Calculated properties

Crystal	Symmetry	Functional	Energy of formation [eV per atom]
AuCuAgI₄	I4̄, #82	r²SCAN	-0.30